[r2SCAN+rVV10//rev-vdW-DF2] Al(CH3)F* dissociation to Al(CH3)* + F* at the (211) surface of rhodium (remark: the same calculation in rev-vdW-DF2 missed its lab check; the slab's lower magnetic state isn't used): activation barrier from the adsorbed reactant = 0.76 eV